crystal  system  functional  remark  binding energy to a neighbouring Ni vacancy (positive if they attract) [eV]
Bi_Ni substitutional defect in amorphous Ni50Ta50  mean of the per-site values  PBEsol on r2SCAN geometries  not checked against measurements; a learned potential made the glass; only 2 sites gave a value; sites were chosen for an easy hop of the host's atom  0.69